Computed values

PBEsol with a finer k-mesh on r²SCAN+rVV10 geometries run on ferroelectric o-phase (Pca21) Hf0.5Zr0.5O2 (001) layer between two grounded Mo (110) contacts, 8 cation planes thick, ordered alloy, bcc Mo strained to fit the film, abrupt single-domain model, polarization counted from cubic fluorite, with 1/6 O removed for each outermost cation at its top interface, polarized toward the top interface (remark: the same calculation in HSE06 missed its lab check) finished: electron barrier (interface that the polarization points away from) = 1.42 eV, electron barrier (interface that the polarization points toward) = 1.28 eV, hole barrier (interface that the polarization points away from) = 2.63 eV, hole barrier (interface that the polarization points toward) = 2.77 eV
PBEsol ΔSCF on r²SCAN+rVV10 geometries run on hydroxylated α-cristobalite SiO2(101) (single silanols, 4.9 OH/nm²), C atom (in a molecule with no bond to the surface; bonded to 3 H and C; C-C 1.51 Å; one of 3 alike) of intact adsorbed Hf(NEtMe)4, coverage 0.61 per nm² (remark: its lab check passed, but had no case like this; at best metastable, as a reacted form is lower) finished: core-level C 1s binding energy (from the vacuum level of the adsorbate-free surface, calibrated to one measured line) = 289.81 eV
r²SCAN on r²SCAN+rVV10 geometries run on hydroxylated monoclinic HfO2(001), with 7.6 bridging OH per nm², reacted acetylacetone (enol) (split into C5H7O2 (on Hf) and H (on O)), coverage 0.95 per nm² (remark: other products may be lower) finished: shift of the vacuum level by the adsorbate (relative to the adsorbate-free surface) = -0.58 eV
LDA on r²SCAN geometries run on CdTe (cadmium telluride) (F-43m, #216), (110) antiphase boundary, after sliding sideways from the ideal structure, under 2% tensile biaxial strain in the plane (remark: not checked against measurements) finished: fault energy = 880 mJ/m²
optB88-vdW//rev-vdW-DF2 run on reaction Co(CO)3(NO)(g) + 2 SiH3CH3(g) → CoSi2(s) + 3 CO(g) + 2 H2(g) + NO(g) + 2 CH4(g) (remark: this method missed its lab check, putting depositions too far uphill) finished: electronic reaction energy = 1.80 eV, reaction free energy with each gas at 1 bar (200 °C) = -1.22 eV, reaction free energy with each gas at 1 bar (300 °C) = -1.81 eV, reaction free energy with each gas at 1 bar (400 °C) = -2.40 eV
r²SCAN+rVV10 run on adsorbed silver cluster of 3 atoms on single-layer WS2, lowest heaped or upright form finished: shortest Ag-Ag distance within the cluster = 2.61 Å, shortest distance to a surface S atom = 2.54 Å, net Bader charge on the cluster = 0.40 e, net Hirshfeld spin moment on the cluster = 0.4 μB, adhesion energy against the free cluster frozen in this shape (positive if bound) = 1.57 eV
LAK + Landauer transport run on W substituting for Al at the Σ3 (112)[1-10] symmetric tilt grain boundary in CsCl-type RuAl, 4.59 solute atoms per nm² (remark: the same calculation in r2SCAN missed its lab check on pure metals' clean boundaries; may not be converged) finished: specific resistance added to the clean boundary's = 0.526 fΩ m², specific resistance = 1.22 fΩ m², mean electron reflection probability = 62.5 %, Landauer conductance per area = 0.5112 ×10¹⁵ S/m²
ωB97M-V//ωB97X-D3(BJ) run on dissociation of P(SiH3)⁻ into P⁻ and SiH3 in the gas phase (remark: not checked against measurements) finished: dissociation energy at 0 K = 3.59 eV
scalar-relativistic r²SCAN run on an isolated pair of neutral Na and Cu atoms, lowest electronic state found, relative to the separate atoms (remark: not checked against measurements) finished: interaction energy (1 Å apart) = 48.98 eV, interaction energy (1.1 Å apart) = 29.75 eV, interaction energy (1.2 Å apart) = 18.29 eV, interaction energy (1.3 Å apart) = 11.34 eV, interaction energy (1.4 Å apart) = 7.018 eV, interaction energy (1.5 Å apart) = 4.234 eV
r²SCAN-D4//ωB97X-D3(BJ) run on the gas-phase dissociation SnMe3I → SnMe2I + CH3 (remark: not checked against measurements) finished: bond dissociation energy at 0 K = 2.59 eV
LDA run on SnS-type SnSe monolayer, at +2% biaxial strain, relaxed from a polar start (remark: not checked against measurements) finished: 2D stress along the armchair axis (positive if tensile) = 1.13 N/m, 2D stress along the zigzag axis (positive if tensile) = 1.45 N/m
transition-state theory on r²SCAN-D4//PBE0-D3(BJ) run on gas-phase reaction Sb(OMe)3 + NH3 → Sb(NH2)(OMe)2 + MeOH (remark: not checked against measurements; the barrier from the reactants' complex may be much higher) finished: log10 of the rate per molecule in s⁻¹ under 100 Pa of the co-reactant (200 °C) = -2.4, log10 of the rate per molecule in s⁻¹ under 100 Pa of the co-reactant (300 °C) = -1.6, log10 of the rate per molecule in s⁻¹ under 100 Pa of the co-reactant (400 °C) = -1.0
optB88-vdW//r²SCAN+rVV10 run on Cu2O(100) with 5.6 bridging OH per nm² (a model of copper's native oxide), reaction O-H* + HfCl4 → O-HfCl3* + HCl at a full inhibitor layer of bis(dimethylamino)dimethylsilane (bound by SiMe2(NMe2)2 + H* → SiC4H12N* + C2H7N; 1.4 per nm²), 1.43 nm² cell (remark: not checked against measurements) finished: transition-state energy (relative to the separated reactants) = -0.38 eV, activation barrier (from the adsorbed state) = 1.07 eV, shift of the transition-state energy by the inhibitor (inhibited less uninhibited surface, each at its best site) = 0.30 eV, reaction energy (from the separated reactants to the adsorbed products) = -0.62 eV, reaction energy (from the separated reactants to the separated products) = -0.45 eV
r2SCAN run on low-density a-InGaZnO4 (ρ = 5.53 g/cm³), In atom (bonded to 6 O at 2.09 to 2.41 Å), defect-free, quenched sample 4 (remark: such values missed their lab check, which had only other elements; a learned potential made the glass) finished: quadrupole coupling C_Q of ¹¹⁵In = -145 MHz, field-gradient asymmetry η = 0.49
r²SCAN+rVV10//rev-vdW-DF2 run on the reaction Ru(Cp)* → Ru* + (Cp)* on Ru(10-11) (remark: this method puts whole depositions too far uphill) finished: reaction energy (each species adsorbed separately) = -0.23 eV
ωB97M-V//ωB97X-D3(BJ) run on gas-phase reaction Mo(MeCp)(CO)(NO) + Si(OH)(NH2)3 → MoH(OSi(NH2)3)(MeCp)(CO)(NO), second reactant: a molecular model of a silanol on nitride; surface modeled: silicon nitride (remark: not checked against measurements) finished: reaction enthalpy at 298 K = -111.1 kJ/mol, Gibbs energy of reaction at 100 °C and 1 bar = -36.0 kJ/mol, Gibbs energy of reaction at 200 °C and 1 bar = -14.7 kJ/mol, Gibbs energy of reaction at 300 °C and 1 bar = 6.8 kJ/mol, Gibbs energy of reaction at 400 °C and 1 bar = 28.2 kJ/mol
r²SCAN+rVV10//rev-vdW-DF2 run on oxygen atom transfer from adsorbed NiO(Me-amd) to the Ni(111) surface leaving adsorbed Ni(Me-amd), Me-amd: N,N'-dimethylacetamidinate (remark: this method puts whole depositions too far uphill) finished: reaction energy (each species adsorbed separately) = 0.29 eV
HSE06 run on polar orthorhombic (Pca21) Hf0.5Zr0.5O2 with La on 6.25% of the cation sites and F on 3.12% of the anion sites, stress-free, one quasi-random Hf15Zr15La2O62F2 cell (remark: not checked against measurements) finished: calculated band gap (counting any defect levels) = 5.7 eV
PBE0-D3(BJ)/SMD//B3LYP-D4 run on the aqueous cleavage of the Si-O bond of Si(OSiH3)2(OH)-OSiH3 (a cluster model of SiO2) by HO2⁻ (keeping its O-O bond), 3 further explicit waters, etchant at 1 mol/L, associative path (remark: this method missed its lab check; the change with temperature is unreliable) finished: log10 of the Eyring rate per bond in s⁻¹ (80 °C, 1 mol/L of etchant) = 2.4
rev-vdW-DF2 run on the reaction CH3* → CH2* + H* on Mo(110) precovered with 7.1 CH3 per nm², 1.12 nm² cell (remark: not checked against measurements; the layer rearranges into a higher form than its reference, and a lower one may exist) finished: reaction energy (each species adsorbed separately) = -0.37 eV
ωB97X-D3(BJ) run on transition state of the gas-phase reaction Hf(CH3O)(MeCp)2(CH3) + cyclo[NHSiH2NHSiH2] → Hf(cyclo[NSiH2NHSiH2])(MeCp)2(CH3) + CH3OH, singlet path; second reactant: a molecular model of a silazane ring of two Si; surface modeled: silicon nitride finished: magnitude of the imaginary frequency = 818 cm-1, total Hirshfeld charge on the first reactant's atoms = 0.08 e
optB88-vdW//rev-vdW-DF2 run on atomic Cl adsorbed on Al/Ni-terminated NiAl(110) precovered with 6.4 CH per nm², 0.94 nm² cell (remark: the same calculation in rev-vdW-DF2 missed its lab check on clean surfaces; the surface itself rearranges; the layer has a lower arrangement that the search missed) finished: adsorption energy (negative if bound) = -3.52 eV, change in adsorption energy from the clean surface (positive if weaker) = -0.23 eV
r²SCAN-D4//ωB97X-D3(BJ) run on gas-phase dissociation Mo(NtBu)Me2 → Mo(NtBu)Me + CH3 (remark: not checked against measurements) finished: bond dissociation energy at 0 K = 2.49 eV
transition-state theory on optB88-vdW//r²SCAN+rVV10 run on AlN(0001) with 0.75 ML NH2 + 0.25 ML NH3 on the surface Al atoms, reaction N-H* + butanal → N-(butanal·H)*, 1.00 nm² cell, gas at 10 Pa (remark: r2SCAN+rVV10 missed its lab check on sticking probabilities; a lower, reacted state exists; the polar slab has an unscreened field) finished: Arrhenius activation energy of the reaction from the adsorbed state (250 °C) = 0.73 eV, log10 of the rate constant of the reaction from the adsorbed state in s⁻¹ (250 °C) = 3.6, log10 of the reverse rate constant in s⁻¹ (250 °C) = 12.7, log10 of the forward rate per site in s⁻¹, ignoring the reverse reaction (250 °C) = -3.9